revTPSS predicts that LaVO4 (space group P21/c) has a calculated minimum direct band gap of 3.73 eV.
SCAN predicts that Nb2AlC MAX phase (space group P63/mmc) has an average volume per atom of 14.5 A^3/atom.